Calculated properties

LAU-type SiO$_{2}$ containing 0 bridging CF$_{2}$ groups | PBE perturbation theory for the electronic part and Born charges, with r2SCAN-D4 force constants | static permittivity 3.22